DFT results

| Compound | Method | Remark | Breaking Si-I bond distance at the TS [Å] | Imaginary frequency of the transition state (magnitude, rigid slab) [cm^-1] | Total net Bader charge of the adsorbed species in the TS geometry [e] | ΔE_ZPE‡ for the forward reaction [eV] |
|---|---|---|---|---|---|---|
| formation of I* and Si* from SiI* on Si-terminated TiSi2(111) (Strukturbericht C54) | rev-vdW-DF2 | the saddle is mainly another motion than the bond's breaking | 2.59 | 26 | -0.39 | -0.01 |
| reaction SiI* → I* + Si* on Ni/Si-terminated NiSi(010) (axes b < a < c) | rev-vdW-DF2 | the saddle is mainly another motion than the bond's breaking | 2.59 | 30 | 0.05 | -0.01 |
| the reaction SiFI3* → SiFI2* + I* on Si-terminated CoSi2(111) | rev-vdW-DF2 | - | 2.94 | 32 | -0.35 | -0.03 |